clean Ru(0001), tricarbonyl(trimethylenemethane)ruthenium adsorbed on a full inhibitor layer of trichloro(propyl)silane (bound by Si(nPr)Cl3 → SiC3H7Cl* + 2 Cl*; 1.3 per nm²), less one molecule per cell,, lateral cell area: 1.57 nm² / transition-state theory on optB88-vdW//r2SCAN+rVV10 (remark: not checked against measurements; with estimated vibrations) / Arrhenius activation energy of molecular desorption at 250 °C 3.09 eV / base-10 logarithm of the rate constant for desorption of the intact molecule in s⁻¹ at 150 °C -18.7 / base-10 logarithm of the rate constant for desorption of the intact molecule in s⁻¹ at 250 °C -11.6 / base-10 logarithm of the rate constant for desorption of the intact molecule in s⁻¹ at 350 °C -6.9
Cu2O(100) with 5.6 bridging OH/nm² (model of native copper oxide), reaction OH* + BuPO3H2 → O2P(OH)Bu* + H2O (BuPO3H2 = butylphosphonic acid), lateral cell area: 1.43 nm² / r2SCAN+rVV10 / transition-state Bader charge of the reacting H atom 0.65 e
amorphous InGaZnO4, O atom (of a hydroxyl; neighbours Ga at 1.88 Å (which has 4 O), Zn at 2.09 Å (5 O), Zn at 2.25 Å (5 O); H at 0.974 Å; 0.97 Å from the defect) at interstitial H (charge +1; as a hydroxyl; nearest metals Ga at 2.4 Å, Zn at 2.5 Å, Zn at 2.7 Å, Zn at 2.8 Å and Ga at 3.0 Å) / LAK on r2SCAN geometries (remark: such values missed their lab check; a learned potential made the glass) / ¹⁷O quadrupolar coupling constant C_Q -6.43 MHz / asymmetry η_Q of the quadrupole coupling tensor 0.79
gaseous YFCl2, name: dichlorofluoroyttrium / ωB97X-D3(BJ) / ZPE correction 0.099 eV
F on O's site in amorphous In-Zn oxide (In:Zn = 1:1), at an O site originally bonded to Zn at 1.95 Å, In at 2.07 Å, Zn at 2.08 Å, In at 2.14 Å, Fermi level at the conduction band minimum, against ½F2 and ½O2 / HSE06 (remark: a learned potential made the glass; not checked against measurements; one site in one model; the ion has left its site, so it's more like an interstitial near a neutral vacancy) / formation energy in charge state -1 1.62 eV
uncovered monoclinic HfO2(-111), reaction HfCl4 → HfCl3* + Cl* (dissociative adsorption), 1.31 nm² slab cell / HSE06-D3(BJ)//r2SCAN+rVV10 (remark: r2SCAN+rVV10 missed its lab check on barriers; a lower path may exist) / transition-state energy relative to the adsorbed state 0.76 eV / TS energy vs. separated reactants -2.96 eV / activation energy of the reverse reaction 0.45 eV
ZrO2 (011) surface (polar orthorhombic phase, space group Pca2_1, No. 29), polar axis c, with water at a chemical potential of -1.0 eV from a free molecule's energy at 0 K, lowest termination found, mean of both sides, with H⁺ taken off on the polarization's positive face and H⁺ added on its negative one / r2SCAN+rVV10 (remark: this method missed its lab check) / surface energy 1.19 J/m²
clean W(110), reaction Hf(NMe2)4 → Hf(NMe2)3* + NMe2* (Hf(NMe2)4 = tetrakis(dimethylamido)hafnium) at a full inhibitor layer of butanethiol (bound by BuSH → C4H9* + S* + ½ H2; 2.7 per nm²), less one molecule per cell,, lateral cell area: 1.48 nm² / rev-vdW-DF2//r2SCAN+rVV10 (remark: not checked against measurements) / apparent activation energy relative to the separated reactants -0.39 eV / ΔE‡ (from the adsorbed state) 0.57 eV / ΔE_TS, inhibited minus uninhibited surface, each at its best site 2.61 eV / reaction energy from the separated reactants to the adsorbed products -1.26 eV
an O vacancy near the interface of amorphous HfO2 on amorphous Al2O3, 1.9 Å into the amorphous Al2O3 from interface 2, at a site bonded to 3 Al + 1 Hf / r2SCAN (remark: one site in one model; a metastable level in HSE06; a nearby site is lower; a lower state of another sort isn't counted; not converged with the cell's size; a lower structure may be missing; the same calculation in HSE06 missed its lab check) / (+2/+1) charge transition level above the VBM of amorphous HfO2 3.67 eV
bare AlN(10-10), F atom (bonded to N; one of 3 alike) of intact adsorbed NF3, coverage 1.08 per nm² / r2SCAN on r2SCAN+rVV10 geometries (remark: at best metastable, as a reacted form is lower) / range (max − min) of F 1s shifts over like atoms in the initial-state approximation 0.07 eV
the reaction 11/3 WSi2(s) + W(C6H6)2(g) → 22/3 SiC(s) + 14/3 WC(s) + 6 H2(g) / r2SCAN+rVV10//rev-vdW-DF2 (remark: this method missed its lab check, putting depositions too far uphill) / electronic energy change of the reaction, ΔE -6.17 eV / Gibbs free energy of reaction at 200 °C and 1 bar partial pressure of each gas -9.83 eV / Gibbs free energy of reaction at 300 °C and 1 bar partial pressure of each gas -10.30 eV / Gibbs free energy of reaction at 400 °C and 1 bar partial pressure of each gas -10.79 eV
amorphous MoO3 with an OH density of 4.1 nm⁻², as a model of native Mo oxide, reaction hexyne → C6H10* (in which its C bonds to the surface's O; hexyne = 3-hexyne), lateral cell area: 1.46 nm² / r2SCAN+rVV10 (remark: this method missed its lab check on barriers; one patch of a glass that a learned potential made; the path was followed in a higher electronic state) / ΔE‡ (from the adsorbed state) 1.14 eV / apparent activation energy relative to the separated reactants 0.55 eV
clean Mo(110), reaction MoO2Cl2 → MoOCl2* + O* at a full inhibitor layer of hexafluoroacetylacetone (enol) (bound by Hhfac → C5HO2F6* + ½ H2; 2.6 per nm²), lateral cell area: 1.54 nm² / rev-vdW-DF2//r2SCAN+rVV10 (remark: not checked against measurements; other bonds change too; the inhibitors move aside, over an unknown barrier; the top may be a constrained point on the way into the layer) / apparent activation energy relative to the separated reactants 0.92 eV / ΔE_TS, inhibited minus uninhibited surface, each at its best site 5.57 eV
the gas-phase dissociation Zn(CH2SiMe3)Cl⁻ → Zn(CH2SiMe3) + Cl⁻ / ωB97M-V//ωB97X-D3(BJ) (remark: not checked against measurements) / dissociation energy at 0 K 1.48 eV
gaseous GeMe(OH)⁻, doublet, anion of: hydroxo(methyl)germanium / ωB97X-D3(BJ) / Ge Hirshfeld charge -0.36 e / total Hirshfeld charge of the methyl group -0.30 e / charge on the hydroxy group from Hirshfeld population analysis -0.34 e / Hirshfeld spin on Ge 0.84 / Hirshfeld spin population on CH₃ 0.09 / Hirshfeld spin population of the OH ligand 0.07
SiOCH, modeled as methylated amorphous SiO2 with 2.8 Si-CH3 and 1.4 OH per nm², reaction O-H* + HfCp2Me2 → O-Hf(C5H5)Me2* + CpH (HfCp2Me2 = bis(cyclopentadienyl)dimethylhafnium), lateral cell area: 1.45 nm² / HSE06-D3(BJ)//r2SCAN+rVV10 (remark: r2SCAN+rVV10 missed its lab check on barriers; one patch of a glass that a learned potential made; the slab may have a lower form) / ΔE‡ (from the adsorbed state) 1.22 eV / apparent activation energy relative to the separated reactants 0.35 eV
Si (Fd-3m) with Bi on 3.12% of the Si sites (1.5×10²¹ cm⁻³), periodic array of neutral dopants, at the undoped r2SCAN lattice, no spin-orbit coupling / TASK on r2SCAN geometries (remark: not checked against measurements) / folding-corrected band slope dE/dk at the Fermi surface relative to the undoped band's 1.02 / spectral weight retained by the unfolded band at E_F 87 % / Bi contribution to the band at the Fermi level 9.2 % / projected weight of the undoped band on the atom to be replaced, at the Fermi surface 3.1 %
reaction HF + Ge(OH)3(OGeH3) → GeH3(OH) + GeF(OH)3 in aqueous solution, 1 M in pure H2O, no dissociation, no explicit solvent waters / PBE0-D3(BJ)/SMD//B3LYP-D4 (remark: checked against only a few measurements; the continuum hydrates HF too weakly) / free-energy change ΔG from reactants to products at 25 °C -22.5 kJ/mol
gas-phase dissociative electron attachment e⁻ + HfCp2(OMe)2 → HfCp2(OMe)⁻ + OCH3 / r2SCAN-D4//ωB97X-D3(BJ) (remark: not checked against measurements) / thermochemical onset at 0 K 4.08 eV
the gas-phase dissociative electron attachment e⁻ + tBuOH → (CH3)2COH⁻ + CH3, parent molecule: tert-butanol / PBE0-D3(BJ)//ωB97X-D3(BJ) (remark: not checked against measurements) / thermochemical onset at 0 K 3.64 eV
lone Cu adatom on Cu(111) capped with one pseudomorphic Co monolayer / RPBE (remark: not checked against measurements; the added element's arrangement is assumed) / minimum activation energy for surface diffusion by hopping 0.050 eV
otherwise clean Si(001)-2×1 with rebonded SB steps, reaction CH3* + H* → CH4(g) (recombinative desorption) at two neighbouring rebonded atoms at a step's foot (Si-CH3 and Si-H), 4.73 nm² cell / r2SCAN+rVV10 (remark: this method missed its lab check on barriers; its electronic state is in doubt; other bonds change too; the steps were kept buckled, though a level form with spins is lower in some methods) / reverse barrier from the adsorbed products 0.97 eV
gaseous IrClBr3, name: tribromochloroiridium / ωB97M-V//ωB97X-D3(BJ) (remark: a ground state's spin is unsure) / GS spin multiplicity 2
β-Ga2O3(010), hydroxylated, terminal OH 5.8 nm⁻², bridging OH 5.8 nm⁻², reaction (O)2GaEt* + H2O → (O)2Ga(OH)* + C2H6 (co-reactant's ligand exchange; following O-H* + GaEt3 → O-GaEt2* + C2H6 and then O-H* + O-GaEt2* → (O)2GaEt* + C2H6; the grafted Ga is bonded to two O and two OH of the surface), 1.37 nm² slab cell / r2SCAN+rVV10 (remark: not checked against measurements) / adsorption energy of the reactant before it reacts (negative values mean binding) -1.21 eV / overall reaction energy, from separated reactants to separated products -0.51 eV / energy change from the separated reactants to the separated products, at the energetically preferred site found -0.87 eV / reaction energy from separated reactants to adsorbed products, before desorption -0.90 eV / energy needed to release the adsorbed product into the gas phase 0.39 eV